DFT results

Calculations on Si diffusion along the Σ9 (114)[1-10] symmetric tilt grain boundary in fcc Rh with RPBE (remark: the same calculation in r2SCAN missed its lab check) yield a migration barrier of the pair of substitutional Si and a vacancy on Rh sites (along [1-10]) of 0.98 eV, a migration barrier of the pair of substitutional Si and a vacancy on Rh sites (along [22-1]) of 1.13 eV, a migration barrier of the Si interstitial or interstitialcy (along [1-10]) of 0.44 eV and a migration barrier of the Si interstitial or interstitialcy (along [22-1]) of 1.81 eV.